Computed values

crystal & case & theory & remark & log10 of the permeability in mol/(m s Pa) (dilute gas, 25 °C, median over 5 cells) & log10 of the permeability in mol/(m s Pa) (dilute gas, 200 °C, median over 5 cells) & log10 of the permeability in mol/(m s Pa) (dilute gas, 400 °C, median over 5 cells) & log10 of the permeability in mol/(m s Pa) (dilute gas, 900 °C, median over 5 cells) \\
\hline
vitreous SiO2 & one Ne atom & transition-state theory on PBE0-D3(BJ) on r²SCAN+rVV10 geometries & not checked against measurements; a learned potential made the glass; uncertain by an order of magnitude or more & -20.6 & -18.1 & -16.7 & -15.4 \\